W3MoRu2 in Cmmm, on the lattice of Nb3MoRu2; BEEF-vdW; N(E) within ~0.2 eV of E_F: 1.012 states/eV per atom
RuPdNi2Si2 in P4mm; DFT (PBEsol); lowest optical-branch frequency at the BZ center (negative for an imaginary mode): 135.2 cm^-1; ab-plane electron-phonon resistivity at 300 K: 56.62 μΩ·cm; phonon-limited resistivity along the c axis at 300 K: 36.12 μΩ·cm; e-ph coupling constant: 0.230; mean free path l_e of conduction electrons at 300 K: 6.085 nm